First-principles data

crystal  case  method  remark  quadrupole coupling C_Q of ⁷¹Ga [MHz]  field-gradient asymmetry η
amorphous mixed oxide of indium, gallium and zinc in the atomic proportions 2:1:1  Ga atom (bonded to 4 O; 3.37 Å from the defect) at an O vacancy holding one H (charge +1; as H on metal; the missing O was bonded to 1 Ga and 2 Zn; nearest metals Ga at 1.9 Å, Zn at 2.0 Å, Zn at 2.8 Å, Zn at 3.0 Å and Zn at 3.3 Å)  DFT (r2SCAN)  such values missed their lab check; a learned potential made the glass  10.3  0.34